{"formula": "Zr4ZnO2", "sg": "Cmcm", "case": "(131)-oriented surface", "xc": "r²SCAN", "surface energy [J/m²]": 1.6}